DFT results

An In atom (bonded to 7 O; to 6 O without the defect; 3.39 Å from the defect) at interstitial H (charge +1; as a hydroxyl; nearest metals Ga at 2.5 Å, In at 2.6 Å, In at 2.8 Å, In at 2.8 Å and In at 3.1 Å) in amorphous multicomponent oxide with In, Ga and Zn cations in a mole ratio of 2:3:1 was studied in LAK on r2SCAN geometries (remark: such values missed their lab check, which had only other elements; a learned potential made the glass), where its quadrupole coupling C_Q of ¹¹⁵In equals 155 MHz. Within HSE06 on r2SCAN+rVV10 geometries, ZrO2 (Pca2₁) doped with Sn at 6.25% of the cation sublattice ((001) epitaxial film, -2% biaxial strain, alloy modeled by one Zr30Sn2O64 SQS, polarization reversal of 32 formula units along the lowest path found without constraints) is found to have a calculated band gap (at the transition state) of 5.45 eV. a shorted capacitor of polar (Pca21) Hf0.5Zr0.5O2 (001) between Ti-ended TiN(111) electrodes (8 cation planes thick, ordered alloy, rock-salt TiN strained to fit the film, abrupt single-domain model, polarization counted from cubic fluorite, with Ru in place of the metal of the electrode's first plane at its top interface, polarized away from the top interface) was studied in RPBE on r2SCAN+rVV10 geometries (remark: the same calculation in HSE06 missed its lab check; the film became distorted at an interface), where its electron barrier (interface that the polarization points away from) equals 1.20 eV, its electron barrier (interface that the polarization points toward) equals 0.30 eV, its hole barrier (interface that the polarization points away from) equals 2.92 eV and its hole barrier (interface that the polarization points toward) equals 3.81 eV. Within r2SCAN+rVV10, the band of the bend of CH bonded to two C and Mo (mixed with the bend of CH bonded to two C and two Mo; the 2nd highest in wavenumber of 6 such; one mode per cell) at the reacting site after the step aniline → NHPh* + H* (aniline dissociates at a bond to H) on Mo(110) with no preadsorbed species (computational cell 1.1 nm² in area) (remark: the product may have lower forms) is found to have a share of the named motion in the band of 47 %. Within LAK on r2SCAN geometries, a Zn atom (bonded to 4 O; 3.30 Å from the defect) at interstitial H (charge +1; as a hydroxyl; nearest metals Zn at 2.4 Å, Zn at 2.5 Å, Zn at 2.6 Å, In at 2.7 Å and Zn at 3.0 Å) in non-crystalline In-Zn oxide of metal composition In:Zn = 1:2 (remark: such values missed their lab check; a learned potential made the glass; the sign means little, as η is near 1) is found to have a quadrupole coupling C_Q of ⁶⁷Zn of -17.4 MHz. a-In2O3 with interstitial H (realization no. 2 of the 180-atom cell, electron chemical potential at the CBM, atomic reference ½H2) was studied in HSE (remark: a learned potential made the glass; the activation energy is too high, to judge by measurements), where its lowest formation energy plus long-range migration barrier (charge +1) equals -0.52 eV. Within optB86b-vdW on r2SCAN geometries, Ta at the Al position (TaAl) in NbAl3 (#139) (lowest-energy inequivalent site) (remark: not checked against measurements) is found to have a solution energy (against bulk Ta and bulk Al) of 1.37 eV. The reaction N-WF3(NH2)2* + NH3 → N-WF2(NH2)3* + HF (co-reactant's ligand exchange; following N-H* + WF6 → N-WF5* + HF and then N-WF5* + NH3 → N-WF4(NH2)* + HF and then N-WF4(NH2)* + NH3 → N-WF3(NH2)2* + HF; the grafted W is bonded to one N of the surface; one surface proton has also moved) on β-Si3N4(0001) with 6.0 NH2 and 6.0 NH per nm² (1.50 nm² cell) was studied in HSE06-D3(BJ)//r2SCAN+rVV10 with a ωB97M-V cluster correction (remark: r2SCAN+rVV10 missed its lab check on barriers; a higher saddle may lie on the way), where its transition-state energy (relative to the separated reactants) equals 0.50 eV and its reverse barrier (from an intermediate) equals 0.63 eV. Within PBE0-D4//rev-vdW-DF2, solid Ru(C11H17)(C7H5F6) (C11H17 has SMILES CCc1c(C)c(C)[c-](C)c1C, C7H5F6 has SMILES C=C(C=C([CH2-])C(F)(F)F)C(F)(F)F) (crystal of discrete molecules, P21, 2 f.u. per primitive cell) (remark: the same calculation in rev-vdW-DF2 missed its lab check on differences between like compounds) is found to have a sublimation enthalpy at 298 K of 82.9 kJ/mol. Ru(acac)2(CO)2* ⟶ Ru(acac)2(CO)* + CO* over Ru(10-15) at a precoverage of 5.9 O nm⁻² (1.69 nm² cell, acac: acetylacetonate) was studied in harmonic transition-state theory on r2SCAN+rVV10//rev-vdW-DF2 (remark: the same calculation in rev-vdW-DF2 missed its lab check on clean surfaces' barriers; the layer rearranges into a higher form than its reference, and a lower one may exist; the search may have missed a lower arrangement of the layer; any barrier to entering the layer is left out; may be too fast, as any rise to the separated fragments isn't counted), where its log10 of the reaction probability per collision from the gas (300 °C, if the layer doesn't block it) equals 0.0. An ordered monolayer of the phosphonic acid C8H19O3P (R-PO(OH)2 → RPO3H* + H*, R = octyl, H* on a surface anion) on adsorbate-free rutile-type SnO2(110) (coverage 4.66 molecules nm⁻², 2 per surface cell) was studied in r2SCAN+rVV10 on rev-vdW-DF2 geometries (remark: this kind of calculation missed its lab check; sensitive to the slab's thickness; such changes were mostly too negative; not every molecule is bonded to the surface; a proton has passed between the heads, so the equation gives their average form), where its change in work function on coating (the step in the vacuum level, with no band bending) equals -1.63 eV. the gas-phase abstraction Co(Me-amd)2 + CH3 → Co(CH3NC(CH2)NCH3)(Me-amd) + CH4 (Me-amd: N,N'-dimethylacetamidinate) was studied in PW6B95-D3(BJ)//ωB97X-D3(BJ) (remark: the same calculation in ωB97M-V missed its lab check on activation energies), where its activation enthalpy at 298 K (from separated reactants, quintet path) equals 33.9 kJ/mol.